Calculated properties

tetragonal ReCs2BrCl5 in I4mm
functional: r2SCAN+rVV10
electron effective mass m*: 3.40 m_e

monoclinic IrBa2F8 in C2/m
functional: r²SCAN
atomic volume: 18.1 A^3/atom

tetragonal CuNiSrGe2 in I-4m2
functional: r²SCAN
shear modulus G: 40.4 GPa
E-modulus: 104 GPa
transverse contraction ratio: 0.29
theoretical density: 6.54 g/cm3
bulk modulus B: 80.0 GPa
universal anisotropy factor A_U: 0.35

rhombohedral CuPt8Y3 in R3m
functional: r²SCAN
ħω_p: 4.04 eV
square root of the mean-square Fermi velocity: 4.74 ×10⁵ m/s
λ × ρ_0: 15.1 ×10⁻¹⁶ Ω m²
minimum plasma frequency: 3.99 eV
max. plasma freq.: 4.14 eV
product of resistivity and electron mean free path along the most favourable axis: 15.0 ×10⁻¹⁶ Ω m²

monoclinic CoSr2F6 in P2_1/c
functional: r2SCAN+U
unsigned quadrupole coupling constant (QCC) of Co: 105 MHz
highest pure quadrupole resonance frequency of cobalt: 21.7 MHz

hexagonal CeHTe in P6_3/mmc
functional: r2SCAN shifted to the HSE06 gap
theoretical E_onset − E_g: 0.04 eV
absorption threshold for vertical transitions at α = 10 μm⁻¹: 2.78 eV
optical absorption coefficient for vertical transitions at a wavelength of 589 nm: 0.00 per μm
ideal PCE at 0.5 μm absorber thickness (direct transitions only): 9.3 %

tetragonal AuPd3Am2Si4 in P-4m2
functional: r²SCAN
mean atoms-in-molecules (AIM) basin volume for Am: 20.3 Å³
mean atoms-in-molecules (AIM) basin volume for Pd: 18.4 Å³
mean atoms-in-molecules (AIM) basin volume for Au: 21.1 Å³
mean atoms-in-molecules (AIM) basin volume for Si: 15.3 Å³

BiNb6Te8 in P-3
functional: r²SCAN
magnetization M: 0.00 μB/atom